Calculated properties

* tetragonal Be2SeS in #115: r2SCAN ε_elec from r2SCAN 5.27
* monoclinic CsSbS2 in #15: r2SCAN ε_elec from r2SCAN 4.51
* trigonal Rb3MgTiBr9 in #156: r2SCAN ε_elec from r2SCAN 3.59
* rhombohedral GaSiAsSe in #160: r2SCAN ε_elec from r2SCAN 8.44
* tetragonal InHfTaO6 in #102: r2SCAN ε_elec from r2SCAN 4.57
* orthorhombic NaGaTe2 in #36: r2SCAN ε_elec from r2SCAN 6.45
* trigonal Zr3SeS5 in #157: r2SCAN ε_elec from r2SCAN 8.49
* orthorhombic BaAu2SnTe4 in #20: r2SCAN ε_elec from r2SCAN 9.66